Simulation summary

At the PBE level, tungsten vanadium oxide (WVO4) in Cmmm (uniaxial [010] strain of -0.5%) shows a density of electronic states g(E) within roughly 0.2 eV on either side of the Fermi level of 0.447 states/eV per atom, a spin polarization P close to the Fermi level of 59.04 %, a highest spin magnetic moment among all atomic sites of 1.673 μB, a strain energy of 0.402 meV per atom and a uniaxial normal stress (compression negative) of -1.961 GPa.
According to PBE, beta-SrSi2 in I4_1/amd (biaxially strained by -3% in the (110) plane) has a strain component in the direction normal to (110) of 1.813 %.